Computed values

Na2Rh [Fm-3m]; optPBE-vdW; formation energy from the elements 0.7 eV atom⁻¹
Mg2BN2Br [C2/c], at 8 GPa; r²SCAN; cell volume per atom 14 Å³/atom
CdGaAlSSe3 [P1]; HSE; unit-cell parameter a 5.752 Å; b lattice parameter 5.800 Å; cell parameter along the c axis 6.697 Å; volumetric mass density 4.448 g/cm³; average nearest-neighbor distance 2.372 Å; minimum distance from Cd to its nearest neighbors 2.564 Å
GeSSe [P2_1/m]; rVV10; formation energy from the elements -0.2 eV atom⁻¹
Ca2Zn3 [P-3m1]; GGA-PBEsol; lowest zone-centre optic mode frequency (negative when imaginary) 64.32 cm^-1; phonon resistivity ρ_ph perpendicular to c at room temperature 15.03 micro-ohm cm; ρ_c (phonon-limited, 300 K) 22.81 micro-ohm cm; λ_e-ph 0.358; conduction-electron mean free path at room temperature 8.644 nm
AgAuCuTaTe4 [P222]; r²SCAN; volumetric mass density 7.308 g/cm³; average nearest-neighbor distance 2.632 Å; unit-cell parameter a 6.055 Å; b lattice parameter 6.188 Å; cell parameter along the c axis 6.427 Å; average distance from the Ta site to its 10 nearest neighbors 2.941 Å
SrGaN [P4/nmm], -1% uniaxial strain along [100]; r2SCAN+D3(BJ); calculated energy band gap 0.0 eV
CaBi2ZrO6 [R3]; GGA-PBEsol; static dielectric constant 37